Calculated properties

GaGeO3 (space group P-31m) (-2.4% uniaxial strain along [11-20]) was studied in HSE06+BSE, where its n(589 nm) with excitonic effects equals 1.962.